r2SCAN predicts that an O atom (bonded to 1 In, 1 Ga and 1 Zn; to 2 In, 1 Ga and 1 Zn without the defect; 1.55 Å from the defect) at interstitial H (charge -1; as a hydroxyl; nearest metals Zn at 2.6 Å, In at 2.7 Å, In at 2.7 Å, In at 2.7 Å and In at 2.9 Å) in amorphous InGaZnO4 (cooled at 270 K/ps) (remark: not checked against measurements; a learned potential made the glass; it may ionize in a larger cell; metals trap two of the electrons, and in HSE06 such forms are almost never as stable as charge +1; without the cell's charged background, about 0.2 eV higher per unit of positive charge; with the core hole its sign may differ) has an initial-state contribution to the O 1s binding energy shift from the average over O atoms in the defect-free film of -0.54 eV and an initial-state O 1s core-level shift (CLS) from the same atom's binding energy in the pristine structure of -0.43 eV.